First-principles data

Q: What does r2SCAN meta-GGA give for a (211)-oriented surface of TiZr2O6 [No. 60]?
A: The γ_surf is 1.29 J/m^2.

Q: What does r2SCAN meta-GGA give for a (110)-oriented surface of Sn4Rh4Ca3 [No. 217]?
A: The γ_surf is 1.13 J/m^2.